We ran HSE06-D3//r2SCAN+rVV10 on InMe3 adsorbed on fluorinated α-Al2O3(0001), with 5.1 terminal F and 5.1 bridging F per nm² (coverage 0.73 per nm², reacted: split into InC2H6 (on F) and CH3 (on Al), 1 In-C bond opened) (remark: not checked against measurements; other products may be lower) and found that its reactive adsorption energy from the gas (negative if exothermic) is -2.12 eV.

When a surface Zr atom (bonded to 6 O, and to N of the adsorbate; 1.4 Å below the adsorbate-free surface's top heavy atom; one of 2 alike) beside intact adsorbed Hf(NEtMe)4 on hydroxylated monoclinic ZrO2(-111), with 4.5 bridging OH per nm² (coverage 0.75 per nm²) is calculated with HSE06 ΔSCF on r2SCAN+rVV10 geometries (remark: its lab check passed, but had no case like this; at best metastable, as a reacted form is lower; a bond of the surface opens; less sure for a transition metal in a compound), the core-level Zr 3d5/2 binding-energy shift (relative to the substrate's own line) is 0.02 eV.

When Se on S's site next to interstitial H in 2H-MoS2 (P63/mmc) (2H polytype, at the measured lattice, charge -1, atom: Mo with 5 S at 2.40 Å and 1 Se at 2.53 Å, 2.5 Å from the defect) is calculated with HSE06 ΔSCF on r2SCAN geometries (remark: such values missed their lab check, which had only other elements), the core-level Mo 3d binding-energy shift (relative to the perfect crystal) is -0.22 eV.

We ran PBE0-D3(BJ)//ωB97X-D3(BJ) on gaseous Pt(CH3O)3F3 (remark: the singlet is spin-contaminated, so the true gap may be twice this; strong spin-orbit coupling is left out) and found that its energy of the singlet relative to the triplet is 7.6 kJ/mol.

When diffusion of the interstitial O along the coincidence interface of Si-terminated CoSi2(111) with Si-terminated 3C-SiC(111) (matched at 9:13 surface cells, rotated by 13.9°, SiC strained by 1.5% and 1.5%) is calculated with r2SCAN (remark: this method missed its lab check; an idealized interface; some host atoms leave their sites in the lowest form), the segregation energy from the same defect in bulk CoSi2 (negative if bound) is -2.08 eV.

We ran TASK on S_N at an interfacial N dangling bond with three Ga back-bonds in SiO₂ on the polar faces of Al₀.₂₅Ga₀.₇₅N (d = 1.1 Å into Al₀.₂₅Ga₀.₇₅N, interface 2: N-polar Al₀.₂₅Ga₀.₇₅N(000-1)/SiO₂) (remark: one site in one model; a metastable level in HSE06; the carrier is trapped on other atoms nearby; the same calculation in HSE06 missed its lab check) and found that its transition level above valence band of Al0.25Ga0.75N (+1/0) is 0.03 eV.

We ran RPBE//rev-vdW-DF2 on CO on the Al/Cu-terminated η2-CuAl(001) surface, with a the longest and b the shortest cell axis (remark: the same calculation in rev-vdW-DF2 missed its lab check on binding energies) and found that its harmonic free energy of adsorption at 10 Pa (200 °C) is 0.64 eV, its harmonic free energy of adsorption at 10 Pa (300 °C) is 0.86 eV and its harmonic free energy of adsorption at 10 Pa (400 °C) is 1.07 eV.

We ran r2SCAN on an O atom (bonded to 1 In and 3 Zn; 2.69 Å from the defect) at an O vacancy holding one H (charge -1; as H on metal; the missing O was bonded to 2 In and 1 Zn; nearest metals In at 1.7 Å, Zn at 1.8 Å, In at 2.6 Å, Zn at 2.8 Å and In at 3.0 Å) in amorphous ternary oxide containing indium and zinc in a mole ratio of 1 to 5 (remark: such values missed their lab check; a learned potential made the glass; it may ionize in a larger cell; metals trap two of the electrons, and in HSE06 such forms are almost never as stable as charge +1) and found that its quadrupole coupling C_Q of ¹⁷O is -2.85 MHz and its field-gradient asymmetry η is 0.61.

When an O atom (neighbours Zn at 1.88 Å (which has 4 O), In at 2.03 Å (5 O), In at 2.16 Å (5 O); 3.18 Å from the defect) at an O vacancy with one H 3.4 Å away (charge -1; as H on metal; the missing O was bonded to 3 In and 1 Zn; the metals nearest to the vacant site are Zn at 1.6 Å, In at 1.9 Å, In at 1.9 Å, In at 2.8 Å and In at 3.4 Å) in amorphous In-Zn oxide (In:Zn = 1:1) is calculated with r2SCAN (remark: such values missed their lab check; a learned potential made the glass; it may ionize in a larger cell; metals trap two of the electrons, and in HSE06 such forms are almost never as stable as charge +1), the quadrupole coupling C_Q of ¹⁷O is 4.74 MHz and the field-gradient asymmetry η is 0.39.

We ran LAK on r2SCAN geometries on Te-doped GaSb (F-43m, 5.5×10²⁰ cm⁻³, 3.12% of Sb sites substituted) (without spin-orbit coupling, r2SCAN+rVV10 cell size and shape kept as before doping, periodically spaced neutral dopants) (remark: the same calculation in HSE06 missed its lab check; the sampled k-points may miss some valleys) and found that its rise of the absorption edge (undoped host with as many electrons in jellium) is 0.494 eV, its optical effective mass (undoped host with as many electrons in jellium) is 0.178 m_e and its unscreened plasma energy (undoped host with as many electrons in jellium) is 2.06 eV.

When nickel substituting for yttrium in C-type yttrium sesquioxide (on Y bonded to 6 O at 2.28 Å on average, magnetization 2 μB per cell at charge -1 and 1 μB per cell at charge -2, not the lowest-energy form at charge -1) is calculated with r2SCAN (remark: this method missed its lab check), the transition level above valence band (-1/-2) is 3.59 eV and the transition level below conduction band (-1/-2) is 1.08 eV.

We ran r2SCAN on an O atom (bonded to 1 In and 2 Ga; 2.91 Å from the defect) at an O vacancy with one H 2.1 Å away (charge -1; as H on metal; the missing O was bonded to 3 Ga; the metals nearest to the vacant site are Ga at 1.7 Å, In at 1.7 Å, Ga at 2.7 Å, Ga at 3.3 Å and Ga at 3.4 Å) in amorphous ternary oxide containing indium and gallium in a mole ratio of 1 to 1 (remark: not checked against measurements; a learned potential made the glass; metals trap two of the electrons, and in HSE06 such forms are almost never as stable as charge +1; includes a lasting rearrangement of the glass; without the cell's charged background, about 0.2 eV higher per unit of positive charge; with the core hole its sign may differ) and found that its initial-state O 1s binding-energy shift (relative to its element's mean in the defect-free film) is 0.06 eV and its initial-state O 1s binding-energy shift (relative to the same atom without the defect) is 0.38 eV.

We ran harmonic transition-state theory on r2SCAN+rVV10//rev-vdW-DF2 on the reaction RuCp2* + O* → Ru(Cp)* + cyclo[CH(O)CHCHCHCH]* on Ru(10-15) (remark: the same calculation in rev-vdW-DF2 missed its lab check on barriers; an adsorbate's ring lies on the surface, and has nearly left its metal; only an estimate, as no saddle converged) and found that its log10 of the backward rate constant in s⁻¹ (300 °C, per site at unit coverages) is -8.4.

We ran HSE06 on nitrogen substituting for oxygen adjacent to scandium substituting for hafnium in monoclinic hafnium(IV) oxide (charge -1, spin 1/2, on the O site with 4 Hf at a mean 2.20 Å, about C1 symmetry, nucleus: O with 4 Hf at 2.12 to 2.29 Å, 2.61 Å from the atom with the most spin) (remark: this charge is never the stable one; the sign means little, as η is near 1) and found that its quadrupole coupling eQVzz/h of ¹⁷O is -0.70 MHz and its field-gradient asymmetry η is 0.93.

We ran HSE06 on germanium substituting for aluminum adjacent to yttrium substituting for aluminum in wurtzite aluminium nitride (P6₃mc) (charge 0, spin 1/2, about C1 symmetry, nucleus: Al with 4 N at 1.83 to 1.91 Å, 3.19 Å from the atom with the most spin) (remark: this charge is never the stable one) and found that its quadrupole coupling eQVzz/h of ²⁷Al is 3.34 MHz, its field-gradient asymmetry η is 0.88, its net spin on the atom (in its Voronoi cell) is 0.009 electrons, its net s spin on the atom (in its PAW sphere) is 0.001 electrons, its net p spin on the atom (in its PAW sphere) is 0.002 electrons and its net d spin on the atom (in its PAW sphere) is 0.002 electrons.

We ran rev-vdW-DF2 on HF on Ru/Si-terminated CsCl-type RuSi(110) precovered with 10.3 F atoms per square nanometre (surface cell area 0.97 nm²) (remark: this method missed its lab check on clean surfaces; the surface itself rearranges; the layer rearranges into a lower form than its reference; the layer has a lower arrangement that the search missed; the search may have missed a lower arrangement of the layer; may include a further rebuilding of the surface; the layer is metastable) and found that its adsorption energy (negative if bound) is -0.58 eV.

We ran rev-vdW-DF2 on an ordered monolayer of the phosphonic acid C11H25O3P (R-PO(OH)2 → RPO3H* + H*, R = undecyl, H* on a surface anion) on uncoated GaN(10-10) substrate (2-molecule cell, 2.43 molecules/nm²) (remark: this kind of calculation missed its lab check; such tilts were far too large; protons moved, so the layer isn't quite the equation's product) and found that its mean tilt of the tails from the surface normal is 64 degrees.

When Al at the Σ = 5 (310)[001] symmetric tilt grain boundary in bcc W (on W sites, solute coverage 3.15 atoms/nm²) is calculated with r2SCAN, the shortest Al-W distance is 2.57 Å, the Bader charge of the Al solute is 1.59 e and the expansion normal to the boundary, relative to the clean one is -0.04 Å.

When self-trapped holes (a peroxide at charge +2) in amorphous Ga-Zn oxide (Ga:Zn = 1:2) (relative to the perfect film, EF at the CBM) is calculated with HSE06 (relaxed in HSE06) (remark: a learned potential made the glass; not checked against measurements, and a related check on crystals missed), the standard deviation over sites at the top of the valence band of the formation energy (charge +2) is 0.54 eV and the standard deviation over sites at the top of the valence band of the formation energy (charge +1) is 0.14 eV.

When the band of the Si-O stretch of OH bonded to Hf and Si (one mode per cell) at the reacting site before the step O-HfCl(OH)2* + H2O → O-Hf(OH)3* + HCl (earlier: HfCl4 binds at O-H and loses Cl as HCl, then H2O replaces the grafted group's Cl with OH, releasing HCl (twice)) on OH-terminated α-cristobalite SiO₂(101) with 4.9 single Si-OH groups per nm² (cell area 1.6 nm²) is calculated with PBEsol (remark: not checked against measurements; rough, from few k-points), the infrared intensity (per cell, summed over both in-plane directions) is 170 km/mol.

When the overall reaction MoBr₄(g) + 10/3 SiH₃N(CH₃)₂(g) -> MoSi₂(s) + 4/3 SiBr₃N(CH₃)₂(g) + 2 CH₃NCH₂(g) + 6 H₂(g) is calculated with optB88-vdW//rev-vdW-DF2 (remark: this method missed its lab check, putting depositions too far uphill), the electronic reaction energy is -0.80 eV, the reaction free energy with each gas at 1 bar (200 °C) is -3.78 eV, the reaction free energy with each gas at 1 bar (300 °C) is -4.29 eV and the reaction free energy with each gas at 1 bar (400 °C) is -4.82 eV.

When Ru_i in amorphous Sc₂O₃ (charge state +3, averaged over the lowest-energy site in each cell) is calculated with r2SCAN (remark: this method missed its lab check; a learned potential made the glass), the distance from Ru to its nearest atom is 1.93 Å.

When the reaction Al(C2H5)3* → Al(C2H5)2* + C2H5* on Al/Ni-terminated NiAl(110) precovered with 3.0 (EtCp) per nm² (1.64 nm² cell) is calculated with harmonic transition-state theory on r2SCAN+rVV10//rev-vdW-DF2 (remark: the same calculation in rev-vdW-DF2 missed its lab check on clean surfaces' barriers; may be too fast, as any rise to the separated fragments isn't counted), the log10 of the reaction probability per collision from the gas (300 °C, if the layer doesn't block it) is -13.4.

We ran HSE06 on r2SCAN geometries on an O atom (neighbours Ga at 1.80 Å (which has 5 O), In at 2.03 Å (6 O), In at 2.11 Å (6 O); 3.92 Å from the defect) at an O vacancy (charge 0; the missing O was bonded to 1 In, 1 Ga and 2 Zn; nearest metals Ga at 1.3 Å, Zn at 1.8 Å, Zn at 1.9 Å, In at 2.4 Å and In at 3.3 Å) in amorphous 2:3:1 indium-gallium-zinc oxide (remark: such values missed their lab check; a learned potential made the glass; the sign means little, as η is near 1) and found that its quadrupole coupling C_Q of ¹⁷O is 4.04 MHz and its field-gradient asymmetry η is 0.78.